Computed values

crystal, space group, theory, remark, result
CdCo2O3, I-4m2, MACE-MPA-0 (machine-learned potential), not the ground state, c44 24.50 GPa
magnesium zinc oxide (Mg5ZnO6), No. 65, GGA-PBE, -, lattice constant a 4.263 Å; b 12.79 Å; unit-cell parameter c 4.263 Å; volumetric mass density 4.041 g cm⁻³; mean nearest-neighbor separation 2.121 Å